DFT results

Q: What does DFT-PBEsol give for CdPbSSe (P3m1, No. 156) (remark: doubtful)?
A: The conduction-band effective mass is 0.20 m₀.